r²SCAN gives Cs2AgSbCl6 double perovskite (Fm-3m) a net moment of 0.00 μB per atom. r2SCAN+rVV10 predicts that OsCsCl$_6$ (R$\bar{3}$) has a largest atomic moment of 1.60 μB, a magnetisation of 0.00 T and a lead of parallel spins over the best other order of -32 meV per magnetic atom. PBE predicts that PrN (P6$_3$/mmc) has a density of 6.20 g/cm³ and an energy above competing phases of 48 meV/atom. When PrN (NaCl type, Fm-3m) is measured, the density is 7.467 g/cm³. PBE predicts that NaMn4As3 (P4/mmm) has a largest atomic moment of 3.10 μB, a magnetisation of 0.00 T, a size of the spin polarisation at Fermi level of 0.0 % and a lead of parallel spins over the best other order of -49 meV per magnetic atom. r²SCAN gives Ni$_3$Li$_5$O$_8$ (P$\bar{1}$) (remark: the magnetic order is undecided) a net moment of 0.04 μB per atom. PBE gives 1T-FeI$_2$ a largest atomic moment of 3.44 μB, a magnetisation of 0.00 T, a size of the spin polarisation at Fermi level of 0.0 % and a lead of parallel spins over the best other order of -2 meV per magnetic atom. In experiments on it, the ordered moment is 3.7 μB (CdI2 type, for Fe). r2SCAN+U gives MnCa$_4$O$_5$ (C2/m) a volume of 13.2 Å³ per atom. HSEsol gives SrCu2As4 (I4/mmm) a net moment of 0.00 μB per atom. r²SCAN predicts that monoclinic CrS has a net moment of 0.00 μB per atom. r²SCAN predicts that Mn$_7$Ge$_3$ (I4/mmm) has an energy of formation of -0.16 eV per atom. r²SCAN gives Rb2PtH6 (Fm-3m) a density of 4.02 g/cm³, an energy above competing phases of -101 meV/atom and a cohesive energy of 2.83 eV/atom. r2SCAN+U predicts that CoSrGe$_2$O$_6$ (R3) (remark: the magnetic order is undecided) has a largest atomic moment of 2.55 μB, a magnetisation of 0.27 T and a lead of parallel spins over the best other order of 0.0 meV per magnetic atom. r²SCAN gives Zn$_3$Ir$_4$Mg (P4/mmm) an energy of formation of -0.20 eV per atom. PBE gives FeV(BO3)2 (R-3) a net moment of 0.30 μB per atom. HSE06 predicts that γ-TeO$_2$ (P2$_1$2$_1$2$_1$) has a calculated band gap of 4.25 eV. Experiment gives TeO2 (P41212) an optical gap of 3.5 eV. r²SCAN gives PbBaLi$_2$ (Fm$\bar{3}$m) a net moment of 0.00 μB per atom. r²SCAN predicts that Bi$_3$SnMn$_4$ (Pmm2) has a density of 8.54 g/cm³, an energy above competing phases of 17 meV/atom, a cohesive energy of 2.91 eV/atom and a states at Fermi level of 0.31 per eV per atom. r2SCAN+rVV10 gives FeCoCsTe$_3$ (Ama2) an energy of formation of -0.44 eV per atom. r2SCAN+rVV10 predicts that VCsTe$_2$ (P4$_2$22) has a largest atomic moment of 2.04 μB, a magnetisation of 0.15 T, a size of the spin polarisation at Fermi level of 100 % and a lead of parallel spins over the best other order of 5 meV per magnetic atom. PBE+U predicts that MnBO$_3$ (C2/c) has a density of 3.96 g/cm³. PBE predicts that PdNi$_2$Cl$_6$ (P2/c) has an energy of formation of -0.56 eV per atom. r2SCAN0 predicts that RaBa2Cl6 (P-3m1) has a volume of 33.6 Å³ per atom. r²SCAN predicts that U2ReC2 (I4/mmm) (no spin) has a volume of 14.9 Å³ per atom. r2SCAN+U predicts that MgFe$_3$O$_{10}$P$_2$ (P2$_1$/c) has a net moment of 0.00 μB per atom.